Zn2SnO4 (P4122) doped to 3.1×10²¹ cm⁻³ with Cl on the O sublattice (6.25% of sites), periodic array of neutral dopants, site beside 3 Zn and 1 Sn, at the undoped r2SCAN lattice, no spin-orbit coupling; TASK on r²SCAN geometries (remark: not checked against measurements); v_doped/v_undoped (band velocity at the Fermi surface, supercell folding corrected): 0.95; unfolded spectral weight at the Fermi level: 87 %; chlorine admixture in the band at the Fermi energy: 4.0 %; fraction of the band on the replaced host atom prior to doping, at the Fermi surface: 3.4 %
F-terminated m-HfO2(-111) (18.3 F nm⁻²), F atom (bonded to Xe, and to Hf of the surface) of intact adsorbed XeF2, coverage 0.76 per nm²; r²SCAN on r²SCAN+rVV10 geometries (remark: the surface is metastable, as it has a lower form; a bond of the surface opens); ground-state Bader charge of F: -0.67 e; Bader charge on F in the core-hole state, including the charge of the hole: -0.01 e; ΔN_Bader of the adsorbate (core-hole state minus ground state, overestimates charge transfer): 0.13
vacancy of In beside an adatom of H in free-standing monolayer InSe; rev-vdW-DF2 (remark: such values missed their lab check); (1−/0) CTL above the VBM: 1.81 eV; (1−/0) CTL below the CBM: -0.34 eV; absolute (0/-1) transition level (vacuum level = 0): -4.35 eV; (2−/1−) CTL above the VBM: 2.11 eV; (2−/1−) CTL below the CBM: -0.65 eV; absolute (-1/-2) transition level (vacuum level = 0): -4.04 eV
A-La2O3, La-site Ni (NiLa), charge +1, spin 2, about Cs symmetry, nucleus: La with 7 O at 2.35 to 2.79 Å, 3.93 Å from the atom with the most spin, mean of 2 alike; r²SCAN on HSE06 geometries (remark: hardly checked against measurements for such a metal; a lower, rearranged state exists; the isotropic part lacks core polarization); isotropic HFCC for lanthanum-139: 6.04 MHz; axial component T of the ¹³⁹La A-tensor (A∥ = a_iso + 2T): 1.17 MHz
InAs (F-43m), under a constant hydrostatic pressure of 4 GPa, in shear on (111) along [11-2], other stresses relaxed, stress and strain counted from the hydrostatic state; r²SCAN; true shear stress at a shear strain of 1.4%: 0.31 GPa; true shear stress at a shear strain of 3.5%: 0.71 GPa; true shear stress at a shear strain of 7%: 1.32 GPa; true shear stress at a shear strain of 10.5%: 1.82 GPa; true shear stress at a shear strain of 14%: 2.21 GPa; true shear stress at a shear strain of 17.5%: 2.52 GPa
Ir(111)-(2×2) with 0.25 ML of O in fcc sites, Cl atom (in ClSn; bonded to Sn) of reacted SnCl4 (split into ClSn (on Ir) and 3 × Cl (on Ir)), coverage 0.98 per nm²; PBEsol ΔSCF on r²SCAN+rVV10 geometries (remark: its lab check passed, but had no case like this; other products may be lower); Cl 2p3/2 binding energy (referenced to the Fermi level, calibrated to one measured line): 197.78 eV
the gas-phase protolysis HfI4 + PH3 → Hf(PH2)I3 + HI; ωB97X-D3(BJ); interatomic distance R(Hf-P) of the newly created bond in the first product: 2.52 Å; first-product Mayer bond order for the newly created Hf–P bond: 1.15; charge on Hf in the first product from Hirshfeld population analysis: 0.42 e; distance between the newly bonded H and I atoms in the second product: 1.61 Å; MBO(H–I) for the new bond in the second product: 0.99
the reaction H2O2* → 2 OH* on Rh(111) precovered with 6.0 Cl per nm², 1.01 nm² cell; harmonic transition-state theory on RPBE//rev-vdW-DF2 (remark: the saddle has no imaginary mode on a rigid slab; any barrier to entering the layer is left out; the saddle is mainly another motion than the bond's breaking); log10 of the reactive sticking probability at 300 °C, assuming no blocking by the layer: -6.1